Simulation summary

r2SCAN run on tetragonal RuCd2Sb (P42/mnm), (001) surface plane finished: γ_surf = 0.96 J/m²
r2SCAN run on cubic BeCl2 (Pa-3), (111) surface plane finished: γ_surf = 0.31 J/m²
r2SCAN run on tetragonal Be2SiO4 (I-42d), (110) surface plane finished: γ_surf = 1.14 J/m²
PBEsol run on cubic MgAgAs (F-43m), (331) surface plane finished: γ_surf = 0.65 J/m²
r2SCAN run on 10H-SiC (P3m1), (11-20) surface plane finished: γ_surf = 3.07 J/m²; vs observed: SiC (hexagonal, P63mc): mean surface energy 3 J/m²
r2SCAN run on orthorhombic HoScNi (Pnma), (112) surface plane, non-spin-polarized finished: γ_surf = 1.29 J/m²
r2SCAN run on trigonal SnTa2O6 (P-31m), (0001) surface plane finished: γ_surf = 0.07 J/m²
r2SCAN+rVV10 run on In3S4 (Fd-3m), (311) surface finished: γ_surf = 0.31 J/m²
r2SCAN run on hexagonal Mo2P (P-62m), (30-32) surface plane finished: γ_surf = 1.49 J/m²
PBEsol run on rhombohedral La2MgSiO6 (R-3), (02-21) surface plane finished: γ_surf = 1.41 J/m²
r2SCAN run on monoclinic GdLu3O6 (Pm), (20-1) surface plane finished: γ_surf = 0.97 J/m²
r2SCAN run on tetragonal KAg2SbS4 (I-42m), (101) surface plane finished: γ_surf = 0.23 J/m²
r2SCAN run on tetragonal Ba4Pb3Ti4Nb4O24 (P-42m), (100) surface plane finished: γ_surf = 0.96 J/m²
PBEsol run on orthorhombic BaAg8 (Cmcm), (010) surface plane finished: γ_surf = 0.81 J/m²
r2SCAN+rVV10 run on cubic SnTe3O8 (Ia-3), (110) surface plane finished: γ_surf = 1.07 J/m²
r2SCAN run on monoclinic Rb4SnO4 (P21/c), (100) surface plane, alt. termination finished: γ_surf = 0.29 J/m²
r2SCAN run on Cs2Hf6O13 (C2/m), (110) surface finished: γ_surf = 0.88 J/m²
LDA run on cubic ErMgHg2 (Fm-3m), (111) surface plane finished: γ_surf = 1.20 J/m²
r2SCAN run on NaPb2LaSnSe5 (P1), (2-10) surface finished: γ_surf = 0.28 J/m²
r2SCAN run on trigonal Si11As4 (P-3m1), (10-12) surface plane finished: γ_surf = 1.18 J/m²
r2SCAN+U run on WO3 (P63), (11-20) surface finished: γ_surf = 0.66 J/m²
r2SCAN+rVV10 run on monoclinic Bi2Br5Cl (Pm), (10-1) surface plane finished: γ_surf = 0.18 J/m²
r2SCAN run on tetragonal BeGaBO4 (I-4), (110) surface plane finished: γ_surf = 1.50 J/m²
r2SCAN run on rhombohedral Ba6N2Se3 (R-3c), (12-32) surface plane finished: γ_surf = 0.50 J/m²